According to HSE, Ag2SrSnSe4 [#121] has a calculated least direct gap of 1.41 eV and a density of 5.61 g/cm³.
At the r²SCAN level, CaMoF6 [#225] shows a calculated least direct gap of 0.62 eV.
At the r²SCAN level, SrCaHf2O6 [#26] shows a calculated least direct gap of 4.90 eV.
At the r2SCANh level, pyrochlore La2Hf2O7 [Fd-3m] shows a calculated least direct gap of 5.81 eV, a calculated band gap with spin-orbit coupling of 5.67 eV, a density of 7.96 g/cm³ and an energy above competing phases of -73 meV/atom. Experiment gives it a density of 7.84 g/cm³ (pyrochlore). Experiment gives La2Hf2O7 (pyrochlore, Fd-3m) an optical gap of 5.55 eV (film, indirect, annealed at 950 C, transmittance Tauc plot).